Simulation summary

PBEsol predicts that Cu2HOI (space group Pnma) has a lattice parameter a of 10.69 Å, a unit cell dimension b of 4.956 Å, a c-axis length of 6.478 Å, a ρ_calc of 5.245 g cm⁻³, a mean nearest-neighbour distance of 1.726 Å and a minimum first-shell distance around O of 0.983 Å.

PBEsol gives yttrium nickel borocarbide (YNi2B2C) (space group I4/mmm) a lattice parameter a of 3.506 Å, a c-axis length of 10.31 Å, a ρ_calc of 6.290 g cm⁻³, a mean nearest-neighbour distance of 1.847 Å, a minimum first-shell distance around Ni of 2.061 Å and a d_max from Ni to its first coordination shell of 2.061 Å. In the lab, it shows a = 3.527, c = 10.553 Å (100 K).

r2SCAN gives CdSnGe2O7 (space group C2) (uniaxial [100] strain of -2%) a lattice parameter a of 6.774 Å, a unit cell dimension b of 8.737 Å, a c-axis length of 4.899 Å, a ρ_calc of 5.719 g cm⁻³, a mean nearest-neighbour distance of 1.816 Å and a minimum first-shell distance around O of 1.742 Å.

PBEsol predicts that Cu6Al5 (space group C2/c) (+3% (001) biaxial strain) has a lattice parameter a of 10.81 Å, a unit cell dimension b of 6.901 Å, a c-axis length of 8.768 Å, a ρ_calc of 5.364 g cm⁻³, a mean nearest-neighbour distance of 2.449 Å and a minimum first-shell distance around Cu of 2.420 Å.